Calculated properties

r2SCAN run on InGaZnO4 (IGZO) in P2/m, complex of a Sn-on-Ga substitution and a Zn vacancy, net charge -1, row-wise ordering of Ga and Zn atoms finished: net atomic charge from Bader analysis for one Zn atom 4.3 Å from the center of the defect = 1.33 e, net atomic charge from Bader analysis for one Ga atom 4.3 Å from the center of the defect = 1.93 e
r2SCAN run on added Zn atom in a-Ti42C17N41, atom relaxed after insertion at the largest voids, unweighted mean over sites (remark: a learned potential made the glass) finished: Bader charge of Zn at its equilibrium site = 0.71 e, Bader volume of Zn at rest = 12.3 Å^3, local magnetic moment of Zn in the relaxed position = 0.0 Bohr magnetons, relaxed NN distance around Zn = 2.02 Å
r2SCAN run on B4 zinc oxide, complex of an Ag-on-Zn substitution and a S-on-O substitution, charge state -1 finished: net atomic charge from Bader analysis for one Zn atom 3.8 Å from the center of the defect = 1.26 e, net atomic charge from Bader analysis for one Zn atom 3.9 Å from the center of the defect = 1.26 e, average Bader charge of 2 O atoms 4.4 Å from the defect center = -1.27 e, net atomic charge from Bader analysis for one O atom 5.0 Å from the center of the defect = -1.28 e, net atomic charge from Bader analysis for one O atom 5.3 Å from the center of the defect = -1.28 e
r2SCAN run on GaN (gallium nitride) in P63mc, Zn_Ga at the PSF on the (11-20) plane, 1/2[1-101] shift, net charge -1 in units of the elementary charge finished: Bader charge of Zn at the site nearest the fault plane = 1.10 e, dNN(Zn), site closest to fault plane = 1.964 Å, zinc Bader net charge away from the fault (bulk-like site) = 1.12 e, shortest bond length of Zn in the bulk-like region away from the fault = 2.021 Å